BiWSbO6 in Pca21 was studied in r2SCAN+rVV10, where its compression modulus equals 62 GPa.
Within r2SCAN+rVV10, Cd2ZnSe2S in Cmc21 is found to have a compression modulus of 62 GPa.
Within r2SCAN meta-GGA, Li4NiGa2 in R-3m is found to have a compression modulus of 47 GPa.
Au4Be3 in Im-3m was studied in DFT (PBEsol), where its compression modulus equals 153 GPa.